zinc-blende ZnTe, P_{Zn} defect by r²SCAN+rVV10 → shortest P–Zn bond length, q = -2 2.37 Å, Δr(P) from the lattice site, q = -2 1.46 Å, shortest P–Zn bond length, q = -3 2.29 Å, Δr(P) from the lattice site, q = -3 1.69 Å
amorphous In-Ga oxide (In:Ga = 3:1), In atom (bonded to 6 O at 2.02 to 2.36 Å), defect-free, quenched sample 1 by HSE06 on r²SCAN geometries (remark: such values missed their lab check, which had only other elements; a learned potential made the glass; the sign means little, as η is near 1) → quadrupole coupling constant C_Q of ¹¹⁵In 259 MHz
amorphous indium-gallium oxide (1:1 In:Ga), O atom (bonded to 2 In and 1 Ga at 1.82 to 2.15 Å) (the lower in coupling of 2 such), defect-free, melt-quenched sample 1 by r²SCAN (remark: such values missed their lab check; a learned potential made the glass) → ¹⁷O QCC (C_Q) 4.98 MHz, quadrupole asymmetry parameter η 0.68
dissociative attachment of a free electron to InCl₃(PH₃) (gas phase, products InCl₂(PH₃)⁻ and Cl) by CCSD(T)//ωB97X-D3(BJ) (remark: not checked against measurements) → 0 K thermochemical limit for the reaction 0.87 eV
InGaZnO₄ in the amorphous state, O atom (bonded to 2 In and 1 Ga; 3.36 Å from the defect) at an O vacancy holding two H (charge +2; as one H on metal and a hydroxyl; the missing O was bonded to 1 In, 1 Ga and 1 Zn; nearest metals Ga at 1.8 Å, In at 2.4 Å, Zn at 2.5 Å, Zn at 3.0 Å and Ga at 3.6 Å) by r²SCAN (remark: such values missed their lab check; a learned potential made the glass) → ¹⁷O QCC (C_Q) 6.44 MHz, quadrupole asymmetry parameter η 0.53
Sb impurity at the Σ9 (221)[11̄0] symmetric tilt grain boundary in face-centered cubic Cu, replacing Cu at the most compressed boundary site, coverage of one solute atom per 0.77 nm² by r²SCAN (remark: this method missed its lab check) → segregation energy relative to a substitutional site in bulk Cu (negative = favorable segregation) 0.15 eV
an isolated pair of neutral Zn and Mo atoms, lowest electronic state found, relative to the separate atoms by scalar-relativistic CCSD(T) (remark: not checked against measurements) → interatomic potential at 0.3 Å 8054.6 eV, interatomic potential at 0.35 Å 5424.9 eV, interatomic potential at 0.4 Å 3757.3 eV, interatomic potential at 0.45 Å 2682.0 eV, interatomic potential at 0.5 Å 1976.0 eV, interatomic potential at 0.6 Å 1058.6 eV
aqueous cleavage of the Si-B bond of Si(OH)3-BH3⁻ (a cluster model of boron-doped silicon) by OH⁻, 3 further explicit waters, etchant at 1 mol/L, a second alternative to the lowest path found, direct path with no adduct by ωB97M-V/SMD//B3LYP-D4 (remark: this method missed its lab check; continuum solvation is poor at so high a charge) → overall free-energy barrier ΔG‡ (25 °C, largest climb from the reactants or any earlier minimum) 161.5 kJ/mol